DFT results

| crystal | space group | functional | ΔHf [eV per atom] |
|---|---|---|---|
| BiAlTeO6 | P312 | DFT-r2SCAN | -1.8 |